DFT results

## h-BN, B-Al pair (BN–AlB), at the measured lattice, charge -1, spin 1/2, about Cs symmetry, nucleus: B with 2 N at 1.46 Å and 1 B at 1.62 Å, 1.62 Å from the atom with the most spin, mean of 2 alike
PBEsol on HSE06 geometries results
isotropic hyperfine parameter a for ¹¹B: -11.6 MHz
dipolar hyperfine coupling T of ¹¹B (A∥ = a_iso + 2T): 4.05 MHz
¹¹B nuclear quadrupole coupling eQV_zz/h: 4.02 MHz
local spin population from Voronoi analysis: 0.054 electrons